La8PtAu2 (C2/m), (110) surface, 10.0 Å film
functional: r²SCAN+D3(BJ)
work function Φ: 2.7 eV